Simulation summary

1. FeGe16Si6O44(PO4) (C2), (201) surface: DFT-r2SCAN (remark: may be polar) surface energy 1.2 J/m2
2. zinc-blende magnesium sulfide: r2SCAN+rVV10 density 2.08 g/cm³, energy above competing phases 58 meV/atom, cohesive energy 4.09 eV/atom [lab value: MgS (Fm-3m): density = 2.68 g/cm³ (pycnometry), cohesive energy = 4 eV per atom (from formation heats)]
3. Gd3MgHO5 (Cmc2_1): DFT-r2SCAN volume 14 Å³/atom
4. LiTiTa3N5 (C2): DFT-r2SCAN density 11.10 g/cm³, energy above competing phases 46 meV/atom, cohesive energy 6.87 eV/atom, states at Fermi level 0.06 per eV per atom
5. CaNi5 (P6/mmm): r2SCAN, harmonic lowest optical phonon at Γ (negative if imaginary) by r2SCAN 124 cm⁻¹, highest phonon at Γ without the LO shift by r2SCAN 295 cm⁻¹, lowest phonon among the waves that double the cell (negative if imaginary) by r2SCAN 17 cm⁻¹, most imaginary phonon (negative, or 0 if there is none) by r2SCAN 0 cm⁻¹, top of the phonon spectrum by r2SCAN 326 cm⁻¹, mean phonon frequency by r2SCAN 184 cm⁻¹
6. Cr8Se13 (P3): DFT-r2SCAN magnetic moment 0.5 μB/atom
7. MgNi2Ge (Pnma), (001) surface, no spin: DFT-r2SCAN work function 4.2 eV
8. Ta5Au4C3 (R-3m): DFT-r2SCAN volume 15 Å³/atom
9. LiB2 (P6/mmm): DFT-r2SCAN formation energy 0.0 eV/atom
10. Cd5Se4S(10-10) slab (P3m1): r2SCAN+rVV10 surface energy 0.5 J/m2
11. Th2Bi (I4/mmm): r2SCAN+rVV10 formation energy -0.5 eV/atom
12. Zr4TiC5 (R-3m): DFT-PBEsol bulk modulus 240 GPa